Computed values

PBEsol on rescaled r2SCAN geometries predicts that a free-standing (111) slab, 0.62 nm thick, of Cu (Fm-3m) (slab of 3 atomic layers, ordered F adlayer (9 atoms/nm²) on the top surface, 300 K, transport along [1-21]) (remark: not checked against measurements) has a ballistic conductance per width (Fermi level shifted by -0.2 eV) of 7.62 G₀/nm, a ballistic conductance per width (Fermi level shifted by -0.1 eV) of 7.71 G₀/nm, a ballistic conductance per width (Fermi level shifted by +0.1 eV) of 7.63 G₀/nm and a ballistic conductance per width (Fermi level shifted by +0.2 eV) of 7.43 G₀/nm.